First-principles data

potassium iron titanium oxide (KFeTi2O6) (space group Amm2) was studied in r²SCAN, where its density equals 3.56 g/cm³, its energy above competing phases equals 20 meV/atom and its cohesive energy equals 5.93 eV/atom. Within PBE, calcium nickel silicide (CaNi2Si) (space group P6_3/mmc) is found to have a net moment of 0.00 μB per atom. Within r²SCAN, GdSc2GaAl (space group P42nm) is found to have a volume of 22.4 Å³ per atom. Within r²SCAN, thallium silver oxide (TlAg3O3) (space group C2/c) is found to have an energy of formation of -0.35 eV per atom. AgInI4 (space group R3) was studied in PBE, where its net moment equals 0.00 μB per atom. vanadium cobalt boride (VCoB8) (space group Fdd2) was studied in r²SCAN, where its energy of formation equals -0.19 eV per atom. lutetium osmium germanide (LuOsGe) (space group P-62m) was studied in r²SCAN, where its volume equals 17.2 Å³ per atom. Within r²SCAN, intermetallic Li5Ga2 (space group C2/m) is found to have a density of 2.65 g/cm³, an energy above competing phases of 30 meV/atom, a cohesive energy of 2.18 eV/atom and a states at Fermi level of 0.25 per eV per atom. Within r²SCAN, NpRu2Al (space group Fm-3m) is found to have a density of 11.82 g/cm³, an energy above competing phases of -8 meV/atom, a cohesive energy of 5.67 eV/atom and a states at Fermi level of 0.58 per eV per atom. GaOI (space group Pca21) was studied in HSE06, where its calculated least direct gap equals 1.89 eV. Within r²SCAN, intermetallic MnIrPtZn (space group P4mm) is found to have an energy of formation of -0.51 eV per atom. intermetallic SrCaPb (space group P-62m) was studied in HSE06, where its calculated least direct gap equals 0.14 eV. Within r²SCAN, intermetallic Fe2CoIr (space group P4/mmm) is found to have a largest atomic moment of 3.25 μB, a magnetisation of 2.12 T, a size of the spin polarisation at Fermi level of 63 % and a lead of parallel spins over the best other order of 15 meV per magnetic atom. intermetallic Gd2Co2Ru3Ga9 (space group I4/mmm) was studied in r²SCAN, where its density equals 9.15 g/cm³, its energy above competing phases equals 39 meV/atom, its cohesive energy equals 4.33 eV/atom and its states at Fermi level equals 0.29 per eV per atom. Within r²SCAN, Heusler LuPd2Pb (space group Fm-3m) is found to have an energy of formation of -0.72 eV per atom. scandium nickel hydride (ScNiH3) (space group Cmcm) was studied in r²SCAN, where its density equals 4.53 g/cm³, its energy above competing phases equals -31 meV/atom, its cohesive energy equals 3.66 eV/atom and its states at Fermi level equals 0.32 per eV per atom.